DFT results

Cd2Ge2P3Sb (C2); DFT-r2SCAN; formation energy -0.10 eV per atom
AgGaZn5 (P4/mmm); DFT (LDA) (remark: doubtful: it includes the strain energy of another functional's geometry); formation energy 0.09 eV per atom
La<sub>4</sub>AsPI<sub>4</sub> (No. 12); rVV10; formation energy -1.79 eV per atom
ScNbGe (P4/nmm); rev-vdW-DF2; formation energy -0.62 eV per atom
AgCdICl<sub>2</sub> (No. 8); DFT-PBEsol; formation energy -0.76 eV per atom
In<sub>2</sub>Ge<sub>2</sub>O<sub>7</sub> (No. 14); optB88-vdW (remark: doubtful: it includes the strain energy of another functional's geometry); formation energy -1.80 eV per atom
Ti2Co (I4/mmm); PET-OMat-S (machine-learned potential); formation energy -0.30 eV per atom
hafnium platinum germanide (HfPtGe<sub>2</sub>) (No. 129); PET-OMat-S (machine-learned potential); formation energy -0.55 eV per atom
Ca<sub>3</sub>SSe<sub>2</sub> (No. 71); DFT-PBEsol; formation energy -2.10 eV per atom
BiSb<sub>3</sub>P<sub>4</sub>S<sub>4</sub> (No. 1); r²SCAN+D4 (remark: doubtful: it includes the strain energy of another functional's geometry); formation energy -0.09 eV per atom
SrBiS<sub>2</sub>Cl (No. 12); SevenNet-l3i5 (machine-learned potential); formation energy -1.33 eV per atom
calcium yttrium selenide (CaYSe<sub>2</sub>) (No. 123); SCAN+rVV10; formation energy -2.13 eV per atom
sodium aluminum hydride (NaAlH<sub>2</sub>) (No. 63); DFT-r2SCAN; formation energy -0.16 eV per atom
V-Pt compound V<sub>5</sub>Pt (No. 12); DFT-HSE06; formation energy -0.37 eV per atom
GeCu (No. 194); optB88-vdW; formation energy 0.14 eV per atom
sodium thallium bismuth bromide (Na<sub>2</sub>TlBiBr<sub>6</sub>) (No. 146); PET-OMat-S (machine-learned potential); formation energy -1.25 eV per atom
Mg-Sc-Ta compound Mg<sub>3</sub>Sc<sub>4</sub>Ta (No. 123); MS-B86bl; formation energy 0.04 eV per atom
Ca<sub>2</sub>Si<sub>3</sub>GeO<sub>10</sub> (No. 2); TM (remark: doubtful: it includes the strain energy of another functional's geometry); formation energy -2.82 eV per atom
HfAg2In (F-43m); DFT-r2SCAN; formation energy 0.03 eV per atom
ordered In<sub>1.5</sub>Al<sub>0.5</sub>S<sub>3</sub> (No. 146); MS-PBEl; formation energy -0.61 eV per atom
barium strontium sulfide (BaSr<sub>2</sub>S<sub>3</sub>) (No. 71); PET-OMAD-S (machine-learned potential); formation energy -1.98 eV per atom
calcium tin sulfide (CaSn<sub>2</sub>S<sub>3</sub>) (No. 164); TM; formation energy -1.05 eV per atom
Cu-Ag compound CuAg (No. 141); DFT (LDA); formation energy 0.13 eV per atom
Sc-Ag-Au compound ScAgAu (No. 107); DFT-PBEsol; formation energy -0.63 eV per atom